DFT-r2SCAN run on Ru, substitutional W impurity (remark: the same calculation in PBEsol missed its lab check) finished: lowest principal value of the elastic dipole (positive if it expands the crystal) = 4.5 eV, middle principal value of the elastic dipole (positive if it expands the crystal) = 4.5 eV, highest principal value of the elastic dipole (positive if it expands the crystal) = 5.8 eV
DFT-HSE06 run on ordered Hf0.5Zr0.5O2 (Pc), Pt incorporated on the Hf sublattice, ordered alloy, lowest-energy configuration for each charge state (remark: the supercell may bias an open shell's anisotropy; not checked against measurements) finished: lowest principal value of the elastic dipole (positive if it expands the crystal) (charge +1, Fermi level at the valence band top) = -4.0 eV, middle principal value of the elastic dipole (positive if it expands the crystal) (charge +1, Fermi level at the valence band top) = 3.6 eV, highest principal value of the elastic dipole (positive if it expands the crystal) (charge +1, Fermi level at the valence band top) = 10.6 eV
DFT-r2SCAN run on sinoite (Si2N2O), Co incorporated on the Si sublattice, most stable geometry for each charge state (remark: the supercell may bias an open shell's anisotropy; not checked against measurements) finished: lowest principal value of the elastic dipole (positive if it expands the crystal) (charge -2, Fermi level at the valence band top) = 9.3 eV, middle principal value of the elastic dipole (positive if it expands the crystal) (charge -2, Fermi level at the valence band top) = 13.7 eV, highest principal value of the elastic dipole (positive if it expands the crystal) (charge -2, Fermi level at the valence band top) = 17.6 eV
DFT-PBEsol run on AlN, B interstitial, at the global minimum of its migration energy profile (remark: not checked against measurements) finished: lowest principal value of the elastic dipole (positive if it expands the crystal) (charge +3, Fermi level at the valence band top) = -0.8 eV, middle principal value of the elastic dipole (positive if it expands the crystal) (charge +3, Fermi level at the valence band top) = -0.8 eV, highest principal value of the elastic dipole (positive if it expands the crystal) (charge +3, Fermi level at the valence band top) = 31.5 eV
DFT-r2SCAN run on alpha-MoSi2 (I4/mmm), Zn incorporated on the Mo sublattice (remark: not checked against measurements) finished: lowest principal value of the elastic dipole (positive if it expands the crystal) = -0.8 eV, middle principal value of the elastic dipole (positive if it expands the crystal) = 6.7 eV, highest principal value of the elastic dipole (positive if it expands the crystal) = 6.7 eV
DFT-HSE06 run on HfO2 (Pca21), F on O's site next to interstitial H, in its lowest form at each charge (remark: not checked against measurements) finished: lowest principal value of the elastic dipole (positive if it expands the crystal) (charge 0) = -1.1 eV, middle principal value of the elastic dipole (positive if it expands the crystal) (charge 0) = 4.8 eV, highest principal value of the elastic dipole (positive if it expands the crystal) (charge 0) = 8.3 eV
DFT-HSE06 run on GaN, Ru incorporated on the Ga sublattice, most stable geometry for each charge state (remark: not checked against measurements) finished: lowest principal value of the elastic dipole (positive if it expands the crystal) (charge 0) = 0.7 eV, middle principal value of the elastic dipole (positive if it expands the crystal) (charge 0) = 2.9 eV, highest principal value of the elastic dipole (positive if it expands the crystal) (charge 0) = 9.1 eV
DFT-r2SCAN run on Si, substitutional Cu impurity, most stable geometry for each charge state finished: lowest principal value of the elastic dipole (positive if it expands the crystal) (charge -2, Fermi level at the valence band top) = -6.7 eV, middle principal value of the elastic dipole (positive if it expands the crystal) (charge -2, Fermi level at the valence band top) = -0.3 eV, highest principal value of the elastic dipole (positive if it expands the crystal) (charge -2, Fermi level at the valence band top) = -0.3 eV